Simulation summary

Compound, Space group, System, Theory, Volume [Å³/atom]
hexagonal ordered In0.5Ga0.5S, "P-6m2, No. 187", +1.5% (0001) biaxial strain, r2SCAN+rVV10, 24.4
monoclinic As3 Ga2 In1, "Pm, No. 6", "ordered, space group Pm, 44% unlike pairs", DFT-r2SCAN, 24.5